{"formula": "RuMoNb3(001)", "sg": "Cmcm", "case": "9.0 Å slab", "xc": "optPBE-vdW", "average DOS within approximately ±0.2 eV of the Fermi level [states/eV per atom]": 0.828}
{"formula": "Ir3Co", "sg": "Imm2", "xc": "vdW-DF-C09", "average DOS within approximately ±0.2 eV of the Fermi level [states/eV per atom]": 1.208, "Fermi-surface average of vF [10⁵ m/s]": 3.397, "degree of spin polarisation around EF [%]": 8.54, "largest on-site spin moment [μB]": 1.629}
{"formula": "Ni6RhZr2(001)", "sg": "C2/m", "case": "6.0 Å slab", "xc": "PBEsol", "average DOS within approximately ±0.2 eV of the Fermi level [states/eV per atom]": 1.622}
{"formula": "TiGe(001)", "sg": "Cmcm", "case": "16.5 Å slab", "xc": "GAM", "average DOS within approximately ±0.2 eV of the Fermi level [states/eV per atom]": 0.554}
{"formula": "AlAu(0001)", "sg": "P63/mcm", "case": "4.8 Å slab", "xc": "HSE06", "remark": "doubtful", "average DOS within approximately ±0.2 eV of the Fermi level [states/eV per atom]": 0.288}
{"formula": "rubidium hyperoxide(010)", "sg": "C2/c", "case": "4.5 Å slab", "xc": "r2SCAN+D3(BJ)", "average DOS within approximately ±0.2 eV of the Fermi level [states/eV per atom]": 1.581}
{"formula": "Zn4Pd2Pt3(10-11)", "sg": "P-3m1", "case": "10.1 Å slab", "xc": "vdW-DF3-opt2", "average DOS within approximately ±0.2 eV of the Fermi level [states/eV per atom]": 0.358}
{"formula": "RhRuMgSi(110)", "sg": "F-43m", "case": "8.4 Å slab", "xc": "AM05", "remark": "doubtful", "average DOS within approximately ±0.2 eV of the Fermi level [states/eV per atom]": 0.615}